Computed values

[DFT (PBE)] ordered CuIn0.5Al0.5O2 [Pnnm, orthorhombic] (remark: doubtful): hole mass (harmonic mean over directions) = 3.218 m_e
[r2SCAN+D3(BJ)] Sb3GaSe3STe2 [Cm, monoclinic]: hole mass (harmonic mean over directions) = 0.586 m_e, energy of mixing from Sb3GaSe4Te2 and Sb3GaS4Te2 in the Cm structure = 1.963 meV/atom
[DFT (LDA)] MoSSe [P63mc, hexagonal], freestanding sheet, 1L (remark: doubtful): hole mass (harmonic mean over directions) = 0.643 m_e
[rev-vdW-DF2] ordered SnS0.5Se0.5 [Pmc21, orthorhombic], freestanding sheet, 1L: hole mass (harmonic mean over directions) = 0.221 m_e
[DFT (PBEsol)] ordered Ta0.5Nb0.5PO5 [P4mm, tetragonal] (remark: doubtful): hole mass (harmonic mean over directions) = 1.918 m_e
[RPBE] ordered RbCd0.5Hg0.5F3 [Fm-3m, cubic] (remark: doubtful): hole mass (harmonic mean over directions) = 0.993 m_e
[DFT (PBE)] Al6P2SbAs3 [Cm, monoclinic] (remark: doubtful): hole mass (harmonic mean over directions) = 0.283 m_e
[DFT (PBE)] ordered CuIn0.5Ga0.5O2 [P-3m1, trigonal] (remark: doubtful): hole mass (harmonic mean over directions) = 3.073 m_e
[DFT (LDA)] ordered In0.5Ga0.5S0.75Te0.25 [Cm, monoclinic]: hole mass (harmonic mean over directions) = 0.246 m_e
[DFT (r2SCAN)] Si2CO6 [C222, orthorhombic] (remark: doubtful): hole mass (harmonic mean over directions) = 2.442 m_e
[mBJ] Ge3ZnO4 [Pmm2]: hole mass (harmonic mean over directions) = 0.816 m_e
[DFT (PBE)] NaAgCO3 [P63/mmc] (remark: doubtful): hole mass (harmonic mean over directions) = 1.721 m_e